Calculated properties

r²SCAN+rVV10 predicts that Tm-doped tetragonal (P42/nmc) HfO2 with Tm on 12.5% of cation sites and compensating vacancies on 3.12% of O sites (zero stress, one Hf28Tm4O62 special quasirandom structure (SQS)) (remark: the tetragonal cell is distorted, and is tetragonal only on average; the atoms moved further after the cell was relaxed, which leaves some stress; nearer to cubic than to tetragonal) has an effective coordination number of Tm of 7.6, a mean bond distance of Tm to its bonded neighbours of 2.303 Å, an effective coordination number of Hf of 6.7, a mean bond distance of Hf to its bonded neighbours of 2.134 Å, an effective coordination number of O of 3.5 and a mean bond distance of O to its bonded neighbours of 2.152 Å.
r²SCAN+rVV10 gives Tm-doped tetragonal (P42/nmc) Hf0.5Zr0.5O2 with Tm on 18.8% of cation sites and compensating vacancies on 4.69% of O sites (zero stress, one Hf13Zr13Tm6O61 special quasirandom structure (SQS)) (remark: nearer to cubic than to tetragonal) an effective coordination number of Tm of 7.4, a mean bond distance of Tm to its bonded neighbours of 2.296 Å, an effective coordination number of Hf of 6.7, a mean bond distance of Hf to its bonded neighbours of 2.138 Å, an effective coordination number of Zr of 7.0 and a mean bond distance of Zr to its bonded neighbours of 2.168 Å.